α-cristobalite SiO2(101) with 4.9 Si-H per nm², etch step (*O)3SiH + HCl(g) → (*O)3SiCl + H2(g) (HCl replacing H), in-plane cell area of 1.63 nm² | HSE06-D3(BJ)//r²SCAN+rVV10 with a CCSD(T) cluster correction (remark: not checked against measurements) | initial-state adsorption energy Ead (negative for binding) -0.23 eV | reaction energy ΔEr (free reactants → free products) -0.90 eV | relative energy of the adsorbed product state (separated reactants = 0) -0.97 eV | energy required to desorb the volatile reaction product 0.07 eV